First-principles data

Task: estimate the AM05 result for Ga1 O6 Sc3 (R3, rhombohedral).
Answer: theoretical energy band gap 4.29 eV